First-principles data

## monoclinic HfO2, F_O–N_O, net charge +1, electron spin 1/2, host O sites with 3 bonds to Hf averaging 2.08 Å and 3 averaging 2.08 Å, symmetry close to C1
DD-PBE0 on HSE06 geometries results
remark: this charge is never the stable one
spin population summed over all F atoms: 0.01 electrons
spin population summed over all Hf atoms: 0.00 electrons
spin population summed over all N atoms: 0.84 electrons
spin population summed over all O atoms: 0.15 electrons

## InGaZnO4 (P2/m), F on O's site next to Li on Zn's site, Ga and Zn ordered in rows, charge +1, spin 1/2, on the O site with 3 In and 1 Zn at a mean 2.12 Å, about Cs symmetry
PBEsol on HSE06 geometries results
spin population summed over all F atoms: 0.00 electrons
spin population summed over all Ga atoms: -0.01 electrons
spin population summed over all In atoms: 0.00 electrons
spin population summed over all Li atoms: 0.00 electrons
spin population summed over all O atoms: 0.93 electrons
spin population summed over all Zn atoms: 0.09 electrons

## α-quartz O2Si (P3221), P_Si–F_i, q = +1, S = 1/2, approximately C1 symmetry
DD-PBE0 on HSE06 geometries results
remark: HSE06, which gave the structure, may spread the hole too far
spin population summed over all F atoms: 0.00 electrons
spin population summed over all O atoms: 1.01 electrons
spin population summed over all P atoms: 0.00 electrons
spin population summed over all Si atoms: -0.01 electrons

## wurtzite GaN (P63mc), vacancy of Ga next to interstitial F, charge +1, spin 3/2, about C3v symmetry
DFT-HSE06 results
remark: a state with opposed spins is lower; the ground state is unsure
spin population summed over all F atoms: 0.07 electrons
spin population summed over all Ga atoms: -0.02 electrons
spin population summed over all N atoms: 2.96 electrons

## diamond cubic Si (Fd-3m), Sn_Si–F_i, 0 charge state, S = 1/2, symmetry close to Cs
DFT-HSE06 results
remark: this charge is never the stable one; probably depends on the cell's size
spin population summed over all F atoms: 0.02 electrons
spin population summed over all Si atoms: 0.81 electrons
spin population summed over all Sn atoms: 0.17 electrons

## cubic In2O3, N_O–F_i, q = -1, S = 1/2, approximately C1 symmetry
DFT-HSE06 results
remark: a lower, rearranged state exists
spin population summed over all F atoms: 0.00 electrons
spin population summed over all In atoms: 0.00 electrons
spin population summed over all N atoms: 0.85 electrons
spin population summed over all O atoms: 0.16 electrons

## zinc-blende SiGe (F-43m), vacancy of Ge next to interstitial F, an ordered alloy, charge -2, spin 1/2, about Cs symmetry
PBEsol on HSE06 geometries results
spin population summed over all F atoms: 0.02 electrons
spin population summed over all Ge atoms: 0.55 electrons
spin population summed over all Si atoms: 0.43 electrons